- InZr2C MAX phase, substitutional Al on the In site, doped with 25% aluminum: revTPSS DOS near EF (about ±0.4 eV) 0.346 states/eV per atom
- L12 Pt3Ti (Pm-3m, no. 221), substitutional Ag on the Pt site, 1 out of 24: MACE-MPA-0 (machine-learned potential) energy of substitution 1.55 eV
- (100) Al3Ni2Ru surface (Cmmm, no. 65), 8.1 Å thick film: DFT (r2SCAN) calculated energy gap 0.00 eV
- Zr2Sn2S3Se5 (P1): vdW-DF calculated largest gap near EF 0.412 eV, calculated HOMO-LUMO energy gap ΔEHL 0.412 eV
- MoWSTe3 (Pmc2_1, no. 26): rev-vdW-DF2 calculated energy gap 0.62 eV
- SiGe3O8 (P3): rigid-ion Morse (force field) atomic volume 19.6 Å3/atom
- Mg4P2Se (P4/mmm, no. 123), substitutional Bi on the Mg site (next to 2 P and 2 Se), 1 out of 16: DFT-PBEsol DOS near EF (about ±0.4 eV) 0.336 states/eV per atom
- NbAs (P-6m2, no. 187), substitutional Ta on the Nb site, 1 out of 18: DFT-PBE energy of substitution 0.30 eV